Simulation summary

HSE06 hybrid DFT run on Au2GaPb2 in Cmc21, uniaxial strain ∥ [100]: -1.5% finished: mean density of states in a window of roughly ±0.2 eV centred on E_F = 0.246 states/eV per atom
BLYP run on Fe5Ga in P4/mmm finished: mean density of states in a window of roughly ±0.2 eV centred on E_F = 1.087 states/eV per atom, spin polarization near E_F = -20.43 %, max. atomic spin moment m_s = 2.365 μB
r2SCAN meta-GGA run on RuAgCu2 in P2/m, constrained to the NiAgCu2 lattice finished: mean density of states in a window of roughly ±0.2 eV centred on E_F = 0.587 states/eV per atom, Fermi-surface average of v_F = 4.171 10⁵ m/s
r2SCAN meta-GGA run on SrEu4Ag5 in P4/mmm, constrained to the SrCa4Ag5 lattice (remark: doubtful) finished: mean density of states in a window of roughly ±0.2 eV centred on E_F = 0.919 states/eV per atom